Within r2SCAN+U, the silver nickel fluoride AgNiF3 [Cmcm] is found to have a highest phonon frequency of 525 cm-1, a highest longitudinal phonon frequency at gamma of 525 cm-1, a mean phonon frequency of 233 cm-1, a Debye temperature of the mean phonon frequency of 446 K, a widest phonon gap of 14 cm-1 and a zero point energy of 43.2 meV/atom. ε-Ag2V4O11 [C2/m] was studied in r²SCAN, where its highest phonon frequency equals 1027 cm-1, its mean phonon frequency equals 370 cm-1, its Debye temperature of the mean phonon frequency equals 709 K, its widest phonon gap equals 47 cm-1, its zero point energy equals 68.8 meV/atom and its isochoric specific heat at 298 K equals 0.536 J/(g K). MgNi2TeO6 [P21/c] was studied in r2SCAN+U, where its highest phonon frequency equals 802 cm-1, its highest longitudinal phonon frequency at gamma equals 802 cm-1, its mean phonon frequency equals 377 cm-1, its Debye temperature of the mean phonon frequency equals 724 K, its widest phonon gap equals 29 cm-1 and its zero point energy equals 70.2 meV/atom. the calcium cobalt niobium oxide Ca2CoNbO6 [P21/c] was studied in r2SCAN+U, where its highest phonon frequency equals 823 cm-1, its mean phonon frequency equals 368 cm-1, its Debye temperature of the mean phonon frequency equals 705 K, its widest phonon gap equals 98 cm-1, its zero point energy equals 68.4 meV/atom and its isochoric specific heat at 298 K equals 0.578 J/(g K).